Computed values

Q: What does PBE give for a neutral vacancy on the Ru sublattice in RuNiAl2 (Fm-3m) (calculated in a cell of 32 atoms)?
A: The density of states N(E) averaged over approximately EF ± 0.4 eV is 0.332 states/eV per atom.

Task: estimate the PBEsol result for AlIn2GaO6 (R3).
Answer: atomic volume 11 Å³/atom

Q: What does PBEsol give for the (110) facet of zinc blende CdTe (F-43m) (9.1 Å thick)?
A: The average nearest-neighbor distance ⟨dNN⟩ is 2.772 Å, the film thickness t from the outermost nuclear positions is 7.394 Å and the separation of the closest pair of atoms is 2.765 Å.

Q: What does PBE give for the (11-20) surface of Mg2ZnSTe2 (P3m1) (4.3 Å film)?
A: The E_vac − E_VBM is 5.8 eV.